{"formula": "bare MgO(100)", "case": "surface Mg atom (bonded to 5 O, and to F of the adsorbate; level with the adsorbate-free surface's top heavy atom; one of 2 alike) beside intact adsorbed CF2, coverage 0.71 per nm²", "xc": "r2SCAN ΔSCF on r2SCAN+rVV10 geometries", "remark": "its lab check passed, but had no case like this; at best metastable, as a reacted form is lower", "magnesium 2p3/2 core-electron binding energy shift (ΔCEBE) from the same level in the substrate [eV]": 1.06, "initial-state contribution to the Mg 2p3/2 core-level shift relative to the substrate peak [eV]": 0.74, "final-state term of ΔEB(Mg 2p3/2) relative to the substrate peak [eV]": 0.32}